Computed values

[LAK] Na2InGaTe4 in Amm2, No. 38: mean electron effective mass = 0.17 electron masses
[HSE06] Sr2CN2H2 in P-3m1, No. 164: mean electron effective mass = 0.83 electron masses
[optPBE-vdW] NaAlTe2 in I-42d: mean electron effective mass = 0.21 electron masses
[r2SCAN] Pb2Ca2Sb2Se in I4/mmm, No. 139: mean electron effective mass = 0.46 electron masses
[r2SCAN+D3(BJ)] C6H6N2O2Te in P-1: mean electron effective mass = 2.14 electron masses
[HSE06] KTlI2 in R-3m, No. 166: mean electron effective mass = 0.41 electron masses
[r2SCAN] K2TaNbO6 in Cm, No. 8, +2% axial strain along [001] at fixed cross-section: mean electron effective mass = 0.68 electron masses
[PBEsol] Ga2CS in P-4m2, No. 115: mean electron effective mass = 0.27 electron masses
[PBEsol] Ta2MoO8 in Cmm2, No. 35, +2.25% shear deformation between [010] and [001] (remark: doubtful: the cells may differ in a second way, such as a distortion that only some of them made, so their differences needn't come from the stated change): mean electron effective mass = 0.65 electron masses
[SCAN] C12H12S4 in P21/c, at 6 GPa: mean electron effective mass = 4.33 electron masses
[GLLB-SC] C3FN in P21/m, No. 11, at 3 GPa: mean electron effective mass = 1.39 electron masses
[r2SCAN] AsGaO2S in P4mm, No. 99: mean electron effective mass = 0.26 electron masses
[HSE06] CsSbF4 (cesium tetrafluoroantimonate(III)) in C2, No. 5: mean electron effective mass = 1.23 electron masses
[HSE06] Hf2SiGeO8 in I-4m2, No. 119: mean electron effective mass = 0.56 electron masses
[r2SCAN] Pb2Sn2HgS5 in Cm, +0.5% biaxial strain in the (001) plane: mean electron effective mass = 0.32 electron masses
[BLYP+D3] Mg4CdHgS6 in P1, No. 1, lattice parameters set to Mg4CdHgSe6 values: mean electron effective mass = 0.22 electron masses
[LDA] Rn in Fm-3m, No. 225: mean electron effective mass = 0.36 electron masses
[LDA] Ge3TeSeS4, 2D slab, lattice parameters set to Sn3TeSeS4 values (remark: doubtful: the gap is so narrow that the bands may be inverted): mean electron effective mass = 0.32 electron masses
[PBEsol] ZnNbVO6 in Cm, No. 8, +2% strain applied along the [100] axis: mean electron effective mass = 2.28 electron masses
[PBEsol+D3(BJ)] CH6BF4N3 in R3m, No. 160: mean electron effective mass = 2.29 electron masses
[r2SCAN] baddeleyite (zirconium dioxide): mean electron effective mass = 1.54 electron masses
[LDA] CH3F2NOS in P-1, No. 2, at 0.5 GPa: mean electron effective mass = 1.82 electron masses
[r2SCAN] Rb2CdTiO4 in I-4, No. 82: mean electron effective mass = 0.63 electron masses
[PBEsol+D3(BJ)] Rb3NbSe2Te2 in Fmm2, No. 42: mean electron effective mass = 0.92 electron masses